Computed values

The (100) surface of TaNiGe (Pnma) (12.4 Å film) was studied in DFT (r2SCAN), where its γ_surf equals 2.83 J/m^2.
rhombohedral Mo3As2P (R32, No. 155) was studied in MS0, where its DOS near EF (about ±0.4 eV) equals 0.406 states/eV per atom and its excess enthalpy over a mechanical mixture of P-6m2 MoP and P-6m2 MoAs equals 14.64 meV atom⁻¹.